Simulation summary

| compound | symmetry | system | method | electron affinity [eV] |
|---|---|---|---|---|
| Al2WO6 | P-31m | (11-20) surface, 9.5 Å film | HLE17 | 6.65 |